## CuCdAsBr, neutral Cu vacancy in a sheet, 36-atom cell
DFT (PBEsol) results
height between the outermost atoms: 4.203 Å
mean outward shift of the defect site's first shell of neighbours: -0.647 Å
largest shift of a host atom: 0.648 Å

## ThCu2Si2 (I4/mmm, tetragonal)
DFT (PBEsol) results
density of states within about 0.4 eV of the Fermi level: 0.309 states/eV per atom

## Cd2Zn6SeS5Te2 (Cmm2, orthorhombic)
Stillinger-Weber (force field) results
shear modulus (Hill average): 34.52 GPa
Young's modulus (Hill average): 90.52 GPa
highest zone-centre vibration of the computed cell: 435.3 cm⁻¹
energy of mixing from CdZn3Se3Te and CdZn3S3Te in the Pmm2 structure: 1.719 meV/atom

## GeSi3 (R-3m, rhombohedral), neutral germanium monovacancy, periodic cell with 32 atoms
DFT (PBEsol) results
density of states within about 0.4 eV of the Fermi level: 0.496 states/eV per atom